Task: estimate the rev-vdW-DF2 result for N2 adsorbed on Ru(0001) precovered with 9.8 O per nm² (1.02 nm² cell).
Answer: nearest surface Ru distance from adsorbate N 2.01 Å and N-N bond length of the adsorbed species 1.11 Å